DFT results

thallium ytterbium sulfide (TlYbS$_2$) [R-3m] | hybrid DFT (HSE06) | near-Fermi-level density of states (DOS, window half-width ≈ 0.4 eV): 0.440 states/eV per atom
LiTlSSe [I212121] | hybrid DFT (HSE06) | ΔH$_f$: -0.72 eV/atom
SrZrGeO5 [C2/c], Sn substituting for Zr, 1 in 4 | hybrid DFT (HSE06) | calculated largest eigenvalue gap in the neighborhood of the Fermi level: 5.420 eV | calculated E$_{LUMO}$ − E$_{HOMO}$: 5.420 eV
titanium monotelluride [P4/nmm], neutral N interstitial defect, 32-atom cell, Te-rich | mBEEF (remark: doubtful: it includes the strain energy of another functional's geometry) | energy of formation: -0.97 eV